- KTlF4 (P4/mmm): r2SCAN meta-GGA theoretical density 5.87 g/cc, energy relative to competing phases 38 meV per atom, cohesive energy (E_coh) 3.43 eV/atom; vs experiment: KTlF4 (P31): density 5.65 g/cm³ (measured density)
- OsO2 (C2/m): DFT (PBEsol) theoretical density 11.81 g/cc, density of states at the Fermi energy 0.57 per eV per atom; vs experiment: OsO2 (phase not stated): density 11.4 g/cm³ (tetragonal)
- tetragonal AgAuI2 (P-42m): r²SCAN+rVV10 theoretical density 7.08 g/cc, energy relative to competing phases 23 meV per atom, cohesive energy (E_coh) 2.61 eV/atom
- K2LiCoBr6 (Fm-3m): r²SCAN+rVV10 theoretical density 3.94 g/cc, energy relative to competing phases 62 meV per atom, cohesive energy (E_coh) 3.02 eV/atom